Calculated properties

HSE06 ΔSCF on r²SCAN geometries gives a pair made of a substitutional Y impurity at the Hf site and a substitutional Si impurity at the Hf site in baddeleyite-type hafnia (charge -1, atom: O with 1 Si at 1.64 Å, 1 Hf at 2.22 Å and 1 Y at 2.33 Å, 1.6 Å from the defect) (remark: such values missed their lab check) a core-level O 1s binding-energy shift (relative to the same site in the perfect crystal) of 0.42 eV and a core-level O 1s binding-energy shift (relative to the mean over O's sites in the perfect crystal) of 0.16 eV.
harmonic transition-state theory on optB88-vdW//rev-vdW-DF2 gives the reaction CHC(C)N* → CHCC* + N* on Co/Si-terminated CoSi2(110) (remark: the same calculation in rev-vdW-DF2 missed its lab check on barriers) a log10 of the forward rate constant in s⁻¹ (200 °C) of 0.2, a log10 of the forward rate constant in s⁻¹ (300 °C) of 2.6, a log10 of the forward rate constant in s⁻¹ (400 °C) of 4.2 and a log10 of the backward rate constant in s⁻¹ (300 °C, per site at unit coverages) of 8.3.
B2GP-PLYP-D3(BJ)//ωB97X-D3(BJ) gives the gas-phase ion-pair formation e⁻ + Zr(NHtBu)(OMe)3 → Zr(NHtBu)(OMe)2⁺ (rearranged) + OCH3⁻ + e⁻ (remark: not checked against measurements) a thermochemical threshold energy at 0 K of 8.91 eV.
ωB97M-V/SMD//B3LYP-D4 predicts that the intermediate in the aqueous cleavage of the Ge-O bond of Ge(GeH3)2(OH)-OGeH3 (a cluster model of germanium's native oxide) by F⁻ (3 further explicit waters, etchant at 1 mol/L, associative path; at this point: adduct) has a Ge-O Wiberg bond order (bond to the leaving group) of 0.61, an intrinsic atomic orbital charge on the central Ge of 0.93 e, an intrinsic atomic orbital charge on the leaving O of -0.95 e and a Ge-F Wiberg bond order (new bond) of 0.23.
PBEsol on r²SCAN geometries predicts that the coherent (111) twin boundary in AlSb (aluminum antimonide) [F-43m, cubic] (twinned by rotation, polarity preserved) has a step in an electron's potential energy across the fault (going towards the cation face) of 0.004 eV.
r²SCAN+rVV10 with HSE06 band edges gives an interstitial Ag atom in rhombohedral molybdenum disulphide (under the most favourable growth conditions for the dopant, Δμ_Ag = 0 eV relative to the elemental phase) (remark: a lower state may be missing; not checked against measurements) a formation energy with Fermi level at valence band top (charge +1) of 1.06 eV and a formation energy with Fermi level in mid gap of 1.77 eV.
optB88-vdW//rev-vdW-DF2 predicts that the reaction Ir(MeCp)(cod)* + O* → Ir(cod)* + cyclo[C(CH3)(O)CHCHCHCH]* on Ir(111) precovered with 7.4 O per nm² (1.61 nm² cell, cod: 1,5-cyclooctadiene) (remark: the same calculation in rev-vdW-DF2 missed its lab check on clean surfaces' barriers; includes a transfer of charge that depends on the cell, and is probably overstated; the barrier may be too high, as the path starts above the reactants' lowest state; the path may rise further; only an estimate, as no saddle converged) has an activation barrier from the separately adsorbed reactants of 2.72 eV.
optB88-vdW//rev-vdW-DF2 predicts that SiH3Cl(ads) → SiH2Cl(ads) + H(ads) on Si-terminated TaSi2(10-12), N(CH3)2-precovered at 3.9 nm⁻² (A = 1.53 nm²) (remark: not checked against measurements; a pose with a barely broken bond is lower; an adsorbed state may be short-lived; the surface itself rearranges; the layer rearranges into a higher form than its reference, and a lower one may exist) has a reaction energy (each species adsorbed separately) of -0.31 eV.
r2SCAN gives a pair made of a Sn substitutional and a N substitutional in diamond-cubic germanium (at the measured lattice, charge 0, C3v symmetry, local vibrational mode: the highest of 2) an isotope shift of the harmonic wavenumber (¹⁵N in place of ¹⁴N at the defect's N) of -12.6 cm-1.
r²SCAN+rVV10//rev-vdW-DF2 predicts that CHOH adsorbate on Ru(0001) predosed with 1.3 dmpd per square nanometre (1.59 nm² cell, dmpd: 2,4-dimethylpentadienyl) (remark: the same calculation in rev-vdW-DF2 missed its lab check on clean surfaces; an adsorbed state may be short-lived) has a formation energy (against CH4(g), H2O(g) and H2(g)) of 1.36 eV.
LAK on r²SCAN geometries predicts that a Zn atom (bonded to 4 O; 3.33 Å from the defect) at an O vacancy (charge 0; the missing O was bonded to 1 In and 3 Zn; nearest metals In at 1.5 Å, Zn at 1.9 Å, Zn at 2.2 Å, Zn at 2.9 Å and Zn at 3.3 Å) in amorphous In-Zn-O with In:Zn = 1:1 (remark: such values missed their lab check; a learned potential made the glass) has a quadrupole coupling C_Q of ⁶⁷Zn of 17.9 MHz.
r²SCAN+rVV10//rev-vdW-DF2 gives the reaction SiF3I* → SiF2I* + F* on Si-terminated HfSi(210) (axes b < c < a) (remark: not checked against measurements) a reaction energy (each species adsorbed separately) of -1.39 eV.